Calculated properties

[optB88-vdW//rev-vdW-DF2] CH₃NCH adsorbed on silicon-terminated IrSi(011) (lattice axes b < a < c) with a precoverage of 7.6 Si per nm², 1.57 nm² surface supercell (remark: the same calculation in rev-vdW-DF2 missed its lab check on clean surfaces): reaction energy to form it from the gases CH₄, NH₃ and H₂ = 0.56 eV, change in adsorbate binding energy from the clean surface (positive = weakened, negative = strengthened) = -0.91 eV
[RPBE//r2SCAN+rVV10] Si(111), with one Br on each top Si atom, etch step (*Si)3SiBr + F(g) → Si-F-Si, with the radical bridging the two atoms whose bond has parted (F• breaking the Si-Si back bond), 1.15 nm² cell (remark: not checked against measurements; its electronic state is in doubt): E(product) − E(separated reactants) = -1.82 eV
[ωB97M-V//ωB97X-D3(BJ)] gaseous Mo(O)H(iPr-amd), name: (N,N'-diisopropylacetamidinato)hydridooxomolybdenum (remark: not checked against measurements; a ground state's spin is unsure): adiabatic electron affinity Eea = 0.66 eV
[r2SCAN] W_Ru substitutional defect in amorphous Ru₅₀Ta₅₀, mean across local environments, one per site (remark: not checked against measurements; a learned potential made the glass; only 1 site gave a value; sites were chosen for an easy hop of the host's atom): attractive interaction energy with a neighbouring Ru vacancy (negative if repulsive) = -0.17 eV
[ωB97M-V/SMD//B3LYP-D4] aqueous oxidation of the Si-H bond of Si-H on the dimer of a nine-atom cage cut from Si(100) and capped with H (a cluster model of silicon) by H2O2, 1 M etchant plus 3 more explicit water molecules, one-step oxidation channel, not the lowest channel identified (remark: this method missed its lab check): effective activation Gibbs energy at 25 °C (maximum rise above the lowest preceding minimum, reactants included) = 143.7 kJ mol⁻¹
[RPBE-D3//r2SCAN+rVV10] acetylacetone (enol) adsorbed on hydroxylated monoclinic ZrO2(001), with 7.5 bridging OH per nm², undissociated, 0.93 molecules/nm² (remark: not checked against measurements; at best metastable, as a reacted form is lower in r2SCAN+rVV10): adsorption energy E_ads (negative = exothermic) = -0.84 eV
[PBE0-D3(BJ)//ωB97X-D3(BJ)] Al(CH₃)₃ + CH₃CH₂OH → Al(CH₃CH₂O)(CH₃)₂ + CH₄ (gas-phase protonolysis) (remark: the same calculation in ωB97M-V missed its lab check on activation energies): activation enthalpy at 298 K relative to the separated reactants on the singlet surface = -31.1 kJ mol⁻¹
[ωB97M-V/SMD//B3LYP-D4] first transition state in the aqueous cleavage of the B-O bond of B(OH)2-OSi(OH)3 (a cluster model of borosilicate glass) by water, 6 further explicit waters, in pure water, associative path; at this point: B-O forms: Wiberg bond index of the B–O bond to the leaving group = 0.88, partial charge on the central B from IAO population analysis = 0.91 e, intrinsic atomic orbital (IAO) charge of the departing oxygen = -0.87 e, Wiberg bond index of the forming B–O bond = 0.28
[rev-vdW-DF2] CHOH/Mo(110) with 2.3 acac nm⁻² preadsorbed, 1.75 nm² cell, acac: acetylacetonate (remark: this method missed its lab check on clean surfaces; the layer has a lower arrangement that the search missed): reaction energy to form it from the gases CH₄, H₂O and H₂ = 1.07 eV
[rev-vdW-DF2] the reaction SiH2Cl2* → SiHCl2* + H* on Si-terminated CoSi2(111) precovered with 1.3 iPr-amd per nm², 1.49 nm² cell, iPr-amd: N,N'-diisopropylacetamidinate (remark: this method missed its lab check on clean surfaces' barriers; the clean surface's cell may differ in width; the clean surface's value is doubtful; it binds differently on the clean surface): change in apparent activation energy relative to the clean surface, both measured from the gas phase = 0.43 eV
[r2SCAN molecular dynamics] bare W(100), one impact of a neutral 8 eV He atom, incident along the normal, on a line that passes 1.87 Å from W at the top and 0.60 Å from W 1.5 Å below the top, slab at 0 K, depths below the host's highest atom, negative above it (remark: one trajectory, not a mean): net potential-energy increase ΔEp after 98.8 fs = 0.46 eV
[r2SCAN+rVV10] FE Hf₀.₅Zr₀.₅O₂(111) (Pca2_1) between (111)-oriented iridium plates with no voltage across them, 6 cation planes thick, ordered alloy, fcc Ir strained to fit the film, abrupt single-domain model, polarization counted from cubic fluorite, polarized from bottom to top, with one O vacancy in the outermost layer at the top interface, one per 45 Å², neutral cell (remark: not checked against measurements): vacancy–Zr NN distance in the optimized structure = 2.24 Å, vacancy–O NN distance in the optimized structure = 2.36 Å, vacancy–Ir NN distance in the optimized structure = 1.63 Å, vacancy–Hf NN distance in the optimized structure = 2.09 Å
[HSE06] zinc-blende Si₀.₅Ge₀.₅ in F4̄3m, Cu incorporated on the Si sublattice, chemically ordered alloy, total spin moment of 0 μ_B in the -1 charge state and 1 μ_B in the -2 charge state (remark: the spin is unsure; such values missed their lab check): relaxation energy in charge state -1, from the equilibrium geometry of charge state -2 = 0.08 eV, SHR in charge state -1, from the geometry of charge state -2 = 5.4, effective phonon energy ħΩ in charge state -1, along the -1/-2 configuration coordinate = 15 meV, relaxation energy in charge state -2, from the equilibrium geometry of charge state -1 = 0.08 eV, SHR in charge state -2, from the geometry of charge state -1 = 5.4, effective phonon energy ħΩ in charge state -2, along the -1/-2 configuration coordinate = 16 meV
[RPBE on r2SCAN geometries] zirconium boride in P6/mmm, interstitial Fe diffusion (remark: not checked against measurements): barrier to migration parallel to the (001) plane = 1.39 eV, migration barrier in all three dimensions = 1.70 eV, ΔE (true interstitial − most stable form, on a host atom's site) = 0.71 eV, activation energy for migration as a true interstitial, with no stop on a host atom's site = 0.68 eV
[PBEsol] hydroxylated monoclinic HfO2(001), with 7.6 bridging OH per nm², band of the bend of OH bonded to two Hf (the highest in wavenumber of 4 such; one mode per cell) at the reacting site after the step O-H* + MoO2Cl2 → O-MoO2Cl* + HCl, 1.1 nm² cell (remark: not checked against measurements; the product may have lower forms; rough, from few k-points): integrated IR absorption intensity per cell, summed over both in-plane polarisations = 140 km/mol
[PBEsol] iridium in Fm3̄m, [001] step on the (110) surface, mean for Ir atoms coordinated by 7 atoms within 3.25 Å, non-reconstructed (650) vicinal with single-height steps separating terraces of width 14.9 Å: outward displacement from the bulk position normal to the vicinal surface = -0.14 Å, average bond length change relative to bulk = -2.5 %, occupied d-band center relative to the Fermi level = -2.98 eV
[PBEsol] t-ZrO₂:Y (P42/nmc) with 12.5% Y on the cation sublattice and 3.12% charge-compensating V_O on the O sublattice, +2% biaxial strain relative to the polar phase's (111) plane, lowest-energy orientation for this phase, one Zr₂₈Y₄O₆₂ SQS cell (remark: the same calculation in r2SCAN+rVV10 missed its lab check; the polar phase is strongly distorted; a more distorted form of the stress-free polar phase is lower; the tetragonal cell is distorted, and is tetragonal only on average): energy above the polar Pca2_1 film = -38.2 meV per formula unit
[PBEsol] aluminium arsenide in F4̄3m, held under 8 GPa hydrostatic compression: cell parameter a = 5.505 Å [expt.: AlAs (F-43m) at ambient pressure: a = 5.662 Å]
[HSE06 ΔSCF on r2SCAN+rVV10 geometries] SiO₂(101) (α-cristobalite, OSiMe3: 2.4 nm⁻², OH: 2.4 nm⁻²), C atom (in a molecule with no bond to the surface; bonded to 3 H and C) of intact adsorbed BuNH2, coverage = 0.61/nm2 (remark: not checked against measurements; one of several forms of this termination): core-level C 1s binding-energy shift (relative to C bonded to 3 H and C in gaseous BuNH2) = -0.49 eV
[r2SCAN+rVV10] polar o-HfO₂ with 6.25% of the cations replaced by La and 1.56% of the O sites left vacant as compensation, (111)-oriented film at -2% epitaxial strain, biaxial, one Hf₃₀La₂O₆₃ special quasirandom structure, uniform switching through the Pbcm phase, oxygen ions passing through the cation planes: mean anion travel with respect to the cation sublattice = 0.659 Å, effective charge per anion over the polarization reversal path = -2.05 e
[r2SCAN+rVV10//rev-vdW-DF2] OOH adsorbed on Ru(0001) precovered with 1.3 hfac per nm², 1.59 nm² cell, hfac: hexafluoroacetylacetonate (remark: the same calculation in rev-vdW-DF2 missed its lab check on clean surfaces): formation energy with H₂O(g) and H₂(g) as reference states = 2.64 eV
[r2SCAN] amorphous In-Ga-Zn oxide (In:Ga:Zn = 2:1:3), O atom (bonded to 2 In, 1 Ga and 1 Zn; 2.78 Å from the defect) at an O vacancy holding two H (charge +2; as one H on metal and a hydroxyl; the missing O was bonded to 2 In and 2 Zn; nearest metals In at 2.1 Å, In at 2.2 Å, Zn at 2.6 Å, Zn at 3.1 Å and Zn at 3.2 Å) (remark: not checked against measurements; a learned potential made the glass; without the cell's charged background, about 0.2 eV higher per unit of positive charge; with the core hole its sign may differ): initial-state O 1s binding energy relative to the average for oxygen in the defect-free film = 0.32 eV, defect-induced initial-state shift in the O 1s binding energy of the same atom = 0.24 eV
[HSE06] carbon in Fd3̄m, Be–Sn defect pair (Be_{C}–Sn_{C}), charge +1, spin 1/2, about Cs symmetry, nucleus: Sn with 6 C at 1.97 to 2.28 Å and 1 Be at 2.08 Å, part of the defect, 2.0 Å from the atom with the most spin: spin-up minus spin-down electron count in the atom's Voronoi cell = 0.019 electrons, integrated s spin density inside the atomic PAW sphere = -0.016 electrons, PAW-sphere p spin population of the atom = 0.016 electrons, Nd↑ − Nd↓ in the atom's PAW sphere = 0.072 electrons, f-projected spin magnetization within the atom's PAW sphere = 0.006 electrons
[HSE06-D3(BJ)//r2SCAN+rVV10] Ge(110), with one F on each top Ge atom, etch step (*Ge)(*GeF)GeF2 + HCl(g) → (*Ge)GeClF2 + *GeHF (HCl breaking the Ge-Ge chain bond; once the site has reacted with 1 F2), 1.36 nm² cell (remark: not checked against measurements): reactant adsorption energy (negative if bound) = -0.33 eV, E(product) − E(separated reactants) = -0.21 eV, relative energy of the product at the best site found (separated reactants as zero) = -0.29 eV